Computed values

elemental tantalum [P4<sub>2</sub>/mnm, #136], diffusion of interstitial C, at the highest saddle for diffusion in three dimensions, C next to 5 Ta / r2SCAN (remark: rough, from a coarse k-mesh) / relaxation volume 7.5 Å3
hexagonal lanthanum sesquioxide [P-3m1, #164], Zr–vacancy complex (Zr<sub>La</sub>–v<sub>O</sub>), in its lowest form at each charge / r2SCAN (remark: not checked against measurements) / relaxation volume of the defect with charge +3, electron chemical potential at the VBM -2.5 Å3 / V<sub>rel</sub> (q = +3, E<sub>F</sub> = CBM) -1.6 Å3 / strain derivative of the defect formation energy, dE_f/dε, for biaxial tension in the (001) plane, q = +3, E<sub>F</sub> at the VBM 230 meV/% / strain sensitivity of the defect formation energy under [100] uniaxial tensile stress, signed minimum over orientations (q = +3, Fermi level at VBM) 43 meV/% / max. dE_f/dε over orientations (uniaxial stress ∥ [100], tensile ε > 0, q = +3, E<sub>F</sub> = E<sub>VBM</sub>) 45 meV/%